Simulation summary

Q: What does r²SCAN+rVV10 give for a surface F atom (bonded to 3 Zn; 3.0 Å below the adsorbate-free surface's top heavy atom) beside reacted HF (split into F (on Zn) and H (on O)) on fluorinated wurtzite ZnO(10-10), with 11.9 F per nm² (coverage 0.75 per nm²) (remark: the surface is metastable, as it has a lower form; other products may be lower)?
A: The shortest bond length F-Zn is 2.02 Å and the longest bond length F-Zn is 2.09 Å.